Calculated properties

clean Ta(110), N atom (bonded to 5 Ta of the surface) of reacted NF3 (split into N (on Ta) and 3 × F (on Ta)), at a coverage of 0.81/nm²
functional: PBEsol ΔSCF on r2SCAN+rVV10 geometries
remark: its lab check passed, but had no case like this; other products may be lower
N 1s BE (vs. E_F, one-point calibration to experiment): 397.59 eV

bare cubic TaN(100), distorted, surface N atom (bonded to 4 Ta, and to B of the adsorbate; 0.3 Å above the adsorbate-free surface's top heavy atom) beside intact adsorbed BF3, coverage 0.65 per nm²
functional: r2SCAN ΔSCF on r2SCAN+rVV10 geometries
remark: its lab check passed, but had no case like this; the thin slab distorts; the surface is metastable, as it has a lower form; the slab is probably too thin, so it may be 0.4 eV off
N 1s BE (vs. E_F, one-point calibration to experiment): 397.79 eV
N 1s core-level shift with respect to the substrate line: -0.64 eV
N 1s XPS shift due to initial-state effects, measured from the substrate's own peak: -1.02 eV
final-state (screening) contribution to the N 1s binding energy shift from the substrate line: 0.38 eV

HfO2(-111) (monoclinic, hydroxylated, 2.3 terminal OH nm⁻² + 2.3 bridging OH nm⁻²), N atom (in C6H17HfN3; bonded to 2 C and Hf, and to Hf of the surface; N-C 1.38 to 1.47 Å, N-Hf 2.25 Å, N-surface Hf 2.39 Å) of the adsorbed product of the step O-Hf(NMe2)3* + O → O-Hf(NMe2)2(NMeCH2)* + OH (earlier: Hf(NMe2)4 binds at O-H and loses NMe2 as HNMe2), at a coverage of 0.76/nm²
functional: HSE06 ΔSCF on r2SCAN+rVV10 geometries
remark: its lab check passed, but had no case like this; the product may have lower forms
N 1s BE (vs. E_vac of the adsorbate-free surface, one-point calibration to experiment): 403.72 eV

NiSi(010) (clean surface, Pnma indexing, b = shortest axis), N atom (bonded to C and Ta) of intact adsorbed Ta(NtBu)(NEt2)3, at a coverage of 0.44/nm²
functional: r2SCAN ΔSCF on r2SCAN+rVV10 geometries
remark: its lab check passed, but had no case like this; the thin slab distorts; the surface is metastable, as it has a lower form; a charge-transfer final state, so the main line may lie higher
N 1s BE (vs. E_F, one-point calibration to experiment): 397.19 eV